Simulation summary

r²SCAN, for the best-conducting or the mean polarisation predicts that Cd3Pd (No. 139) has a lowest plasmon energy (best-conducting or mean polarization) of 8.34 eV.
r²SCAN+rVV10, for the best-conducting or the mean polarisation gives Zr2PCl2 (No. 166) (wavelength: 633, thickness: 10) (remark: above a zero of ε1 at 2.28 eV that is too damped to count) a lowest plasmon energy (best-conducting or mean polarization) of 9.26 eV.
r²SCAN, for the best-conducting or the mean polarisation predicts that RbAu3 (P-62m) has a lowest plasmon energy (best-conducting or mean polarization) of 4.83 eV.
r²SCAN, for the best-conducting or the mean polarisation gives GaCaLi (No. 62) (remark: above a zero of ε1 at 0.48 eV that is too damped to count) a lowest plasmon energy (best-conducting or mean polarization) of 11.66 eV.
PBE, for the best-conducting or the mean polarisation predicts that SnCu5 (No. 155) (wavelength: 633, thickness: 10) has a lowest plasmon energy (best-conducting or mean polarization) of 13.34 eV.
PBEsol, for the best-conducting or the mean polarisation predicts that Mo3KS3 (No. 176) (wavelength: 633, thickness: 10) has a lowest plasmon energy (best-conducting or mean polarization) of 0.78 eV and a photon energy at which the imaginary part of the interband dielectric function reaches 1 (highest-conductivity polarization or polarization average) of 1.75 eV.
r²SCAN+rVV10, for the best-conducting or the mean polarisation gives Au4Rb3 (No. 166) a lowest plasmon energy (best-conducting or mean polarization) of 1.40 eV.
PBEsol, for the best-conducting or the mean polarisation predicts that Nb2SnCCl2 (No. 164) (wavelength: 633, thickness: 10) has a lowest plasmon energy (best-conducting or mean polarization) of 9.86 eV.